Computed values

monoclinic Te2AsPCl2 (space group Pm, #6)
functional: LDA
volume: 24 Å³ per atom

rhombohedral CoLa2Si (space group R3m, #160)
functional: HSE06
remark: without LO-TO splitting
top optical phonon: 329 cm⁻¹